Task: estimate the GGA-PBEsol result for CsTlTaSI5 (space group Imm2) (remark: doubtful: the cell and its end members may not have kept one structure).
Answer: alloy formation enthalpy from the I4mm parent compounds Cs₂TaSI₅ and Tl₂TaSI₅ 2.306 meV/atom